Computed values

inverse spinel Zn2SnO4 (P4_122, #91), Se_O center, site 8d, coordination Zn ×3, Sn ×1, d_avg = 2.04 Å
functional: r²SCAN with HSE06 band edges
remark: such peaks were too low in GaN
luminescence band maximum for radiative capture of an electron by the defect with charge +1: 1.15 eV

CdTe, Nb_Cd center
functional: r²SCAN+rVV10 with HSE06 band edges
remark: a charge may not be stable; such peaks were too low in GaN
luminescence band maximum for radiative capture of an electron by the defect with charge +2: 1.22 eV

Al₃GaP₄ (P4̄3m, No. 215), Bi dopant on an Al site, alloy with an ordered atomic arrangement
functional: r²SCAN with HSE06 band edges
remark: such peaks were too low in GaN
peak emission energy E_em for hole capture at charge 0 (if radiative): 1.17 eV

tellurobismuthite (Bi2Te3), Ru_i center
functional: r²SCAN+rVV10 with HSE06 band edges
remark: a lower state may be missing; a charge may not be stable; such peaks were too low in GaN; this method missed its lab check on levels
peak emission energy E_em for hole capture at charge +1 (if radiative): 0.46 eV

Al7BN8 (Cm, #8), As_N center, ordered alloy, lattice site 2a, coordination shell B ×1, Al ×3 at avg. 1.83 Å
functional: r²SCAN with HSE06 band edges
remark: a charge may not be stable; such peaks were too low in GaN
luminescence band maximum for radiative capture of an electron by the defect with charge +1: 2.98 eV

ordered Mg0.75Cd0.25Te (P-43m, #215), Nb_Cd center, alloy with ordered site occupancies
functional: r²SCAN+rVV10 with HSE06 band edges
remark: such peaks were too low in GaN
peak emission energy E_em for hole capture at charge 0 (if radiative): 1.64 eV

macedonite (PbTiO3), titanium-site vanadium
functional: r²SCAN with HSE06 band edges
remark: such peaks were too low in GaN; this method missed its lab check on levels
luminescence band maximum for radiative capture of an electron by the defect with charge +1: 1.00 eV

ordered In0.25Al0.75P (P-43m, #215), C_In center, alloy with ordered site occupancies
functional: r²SCAN with HSE06 band edges
remark: a charge may not be stable; such peaks were too low in GaN; this method missed its lab check on levels
peak emission energy E_em for hole capture at charge 0 (if radiative): 0.90 eV

ordered AlSb0.125As0.875 (F-43m, #216), Ta_i center, alloy with ordered site occupancies
functional: r²SCAN with HSE06 band edges
remark: a lower state may be missing; such peaks were too low in GaN
peak emission energy E_em for hole capture at charge +1 (if radiative): 0.73 eV

wurtzite CdS, Re_Cd center
functional: r²SCAN+rVV10 with HSE06 band edges
remark: such peaks were too low in GaN
luminescence band maximum for radiative capture of an electron by the defect with charge +2: 1.01 eV

luzonite Ga3AlAs4 (P-43m), Nb on Al's site, an ordered alloy
functional: r²SCAN with HSE06 band edges
remark: such peaks were too low in GaN
luminescence band maximum for radiative capture of an electron by the defect with charge +1: 1.15 eV

HfSiO4 (I41/amd), W on Hf's site
functional: r²SCAN with HSE06 band edges
remark: such peaks were too low in GaN
peak emission energy E_em for hole capture at charge 0 (if radiative): 2.55 eV

ordered In0.25Al0.75As (P-43m, #215), B_As center, alloy with ordered site occupancies
functional: r²SCAN with HSE06 band edges
remark: not converged with the cell's size; such peaks were too low in GaN
luminescence band maximum for radiative capture of an electron by the defect with charge -1: 1.13 eV

Ga7AlAs8 (F-43m), P on Ga's site, an ordered alloy, on the 4a site with 4 As neighbours at a mean 2.46 Å
functional: r²SCAN with HSE06 band edges
remark: such peaks were too low in GaN
luminescence band maximum for radiative capture of an electron by the defect with charge +2: 0.70 eV

ordered AlSb0.75As0.25 (P-43m, #215), Ni_i center, alloy with ordered site occupancies
functional: r²SCAN+rVV10 with HSE06 band edges
remark: a lower state may be missing; a charge may not be stable; such peaks were too low in GaN
luminescence band maximum for radiative capture of an electron by the defect with charge +1: 0.47 eV

α-Ga2O3 (R-3c, #167), Re_Ga center
functional: r²SCAN with HSE06 band edges
remark: such peaks were too low in GaN
luminescence band maximum for radiative capture of an electron by the defect with charge +2: 1.46 eV